Simulation summary

amorphous SiO2 surface with an OH density of 4.1 nm⁻², bis(ethylbenzene)molybdenum adsorbed on a full inhibitor layer of bis(dimethylamino)dimethylsilane (bound by SiMe2(NMe2)2 + H* → SiC4H12N* + C2H7N; 2.1 per nm²), 1.45 nm² cell, gas at 10 Pa by transition-state theory on HSE06-D3(BJ)//r2SCAN+rVV10 (remark: not checked against measurements; one patch of a glass that a learned potential made; the slab has a lower form; with estimated vibrations) => log10 of the equilibrium fractional coverage by the intact molecule, ignoring reactions (250 °C) -8.1